Within LAK on r2SCAN geometries, an O atom (bonded to 1 In and 2 Zn; 3.50 Å from the defect) at an O vacancy holding one H (charge +1; as H on metal; the missing O was bonded to 1 Ga and 3 Zn; nearest metals Ga at 1.9 Å, Zn at 2.1 Å, Zn at 2.7 Å, Zn at 3.3 Å and Zn at 3.4 Å) in amorphous InGaZnO4 of low density (5.53 g/cm³) (remark: such values missed their lab check; a learned potential made the glass) is found to have a C_Q(¹⁷O) of 3.40 MHz.